[r2SCAN-D4//ωB97X-D3(BJ)] gas-phase negative ion formation via e⁻ + LaCl2 → LaCl + Cl⁻ (remark: not checked against measurements; a ground state's spin is unsure): thermochemical threshold energy at 0 K = 1.64 eV
[DFT (r2SCAN)] InGaZnO4 (amorphous, low density, 5.53 g/cm³), O atom (bonded to 1 In and 1 Ga; 3.59 Å from the defect) at interstitial H (charge -1; as H on metal; nearest metals Zn at 1.7 Å, In at 1.9 Å, Zn at 3.0 Å, Ga at 3.3 Å and Ga at 3.5 Å) (remark: not checked against measurements; a learned potential made the glass; usually not the lowest form at this charge; without the cell's charged background, about 0.2 eV higher per unit of positive charge; with the core hole its sign may differ): initial-state O 1s binding-energy shift (relative to its element's mean in the defect-free film) = -1.18 eV, initial-state O 1s binding-energy shift (relative to the same atom without the defect) = -0.10 eV
[DFT (LDA)] (111) SrTiO3/CaTiO3 perovskite SL, 1 and 3 cation planes in turn, stress-free, space group P21, pseudocubic axes a ≤ b ≤ c, single domain at 0 K and fixed strain (remark: the same calculation in r2SCAN+rVV10 missed its lab check; functionals disagree on how polar it is; the cell is polar, so this may be a frozen ferroelectric's response; omits the quantum motion that keeps real SrTiO3 non-polar): lowest principal static permittivity = 190, middle principal static permittivity = 193, highest principal static permittivity = 212
[r2SCAN+rVV10] polar orthorhombic (Pca21) Hf0.5Zr0.5O2 with Si on 3.12% of the cation sites and uncompensated vacancies on 3.12% of the O sites, stress-free, one quasi-random Zr16Hf15SiO62 cell: effective coordination number of O = 3.3, mean bond length of O = 2.127 Å